When Mg2PdBi in #123 is calculated with r²SCAN, the states at the Fermi level is 0.35 per eV per atom. When Y6RhZn5 in #65 is calculated with r²SCAN, the states at the Fermi level is 0.64 per eV per atom.